HSE06 ΔSCF on r²SCAN+rVV10 geometries predicts that a C atom (in C8H21N2Sn; bonded to 3 H and C; one of 3 alike) of the adsorbed product of the step O-H* + Sn(tBu)(NMe2)3 → O-Sn(tBu)(NMe2)2* + HNMe2 on (0001)-oriented wurtzite-phase ZnO, surface-hydroxylated to 5.6 bridging OH groups/nm² (coverage = 0.92/nm2) (remark: its lab check passed, but had no case like this; the slab has an unscreened polarization field; the slab's own field lowers the top's lines by roughly 0.2 eV against the substrate's; the product may have lower forms) has a C 1s binding energy (referenced to the vacuum level of the adsorbate-free surface, calibrated to one measured line) of 288.36 eV.
r²SCAN ΔSCF on r²SCAN+rVV10 geometries predicts that a C atom (in C4F5; bonded to 2 C and F) of reacted hexafluorobutadiene (split into C4F5 (on O) and F (on Hf)) on aminated monoclinic HfO2(001) (bridging NH2: 3.8 nm⁻², bridging OH: 3.8 nm⁻²) (coverage = 0.95/nm2) (remark: its lab check passed, but had no case like this; the surface is metastable, as it has a lower form; other products may be lower) has a C 1s binding energy (referenced to the vacuum level of the adsorbate-free surface, calibrated to one measured line) of 291.83 eV.
PBEsol ΔSCF on r²SCAN+rVV10 geometries predicts that a C atom (bonded to 3 C and Ir) of intact adsorbed (1,5-cyclooctadiene)(ethylcyclopentadienyl)iridium on Ir(111)-(2×2) with 0.25 ML of O in fcc sites (coverage = 0.98/nm2) (remark: its lab check passed, but had no case like this) has a BE(C 1s) relative to the Fermi edge with single-line experimental calibration of 285.14 eV.
r²SCAN ΔSCF on r²SCAN+rVV10 geometries predicts that a C atom (in C9H17N2Zr; bonded to H, 2 C and Zr; one of 5 alike) of reacted ZrCp(NMe2)3 (split into C9H17N2Zr (on Al and N) and C2H6N (on Al)) on clean (10-10) surface of AlN (coverage = 0.59/nm2) (remark: its lab check passed, but had no case like this; other products may be lower) has a C 1s binding energy (referenced to the vacuum level of the adsorbate-free surface, calibrated to one measured line) of 290.16 eV.